{"formula": "diamond cubic elemental silicon", "sg": "#227", "case": "complex formed by a substitutional Zn atom and a substitutional Zn atom (ZnSi–ZnSi), charge -1, spin 1/2, about C2h symmetry, nucleus: Si with 3 Si at 2.33 to 2.36 Å and 1 Zn at 2.38 Å, with the most spin, mean of 4 alike", "xc": "DD-PBE0 on HSE06 geometries", "remark": "probably depends on the cell's size; the isotropic part lacks core polarization", "Fermi-contact hyperfine coupling a for silicon-29 [MHz]": -30.6, "axial spin-dipolar term b of the ²⁹Si A-tensor (A∥ = a_iso + 2b) [MHz]": -11.6}
{"formula": "β-trisilicon tetranitride", "sg": "#176", "case": "complex formed by C substituting for N and P substituting for Si (CN–PSi), charge -1, spin 1/2, on the N site with 3 Si at a mean 1.74 Å, about Cs symmetry, nucleus: Si with 4 N at 1.71 to 1.75 Å, 2.91 Å from the atom with the most spin, mean of 2 alike", "xc": "r2SCAN on HSE06 geometries", "remark": "this charge is never the stable one; the isotropic part lacks core polarization", "Fermi-contact hyperfine coupling a for silicon-29 [MHz]": -12.7, "axial spin-dipolar term b of the ²⁹Si A-tensor (A∥ = a_iso + 2b) [MHz]": -0.45}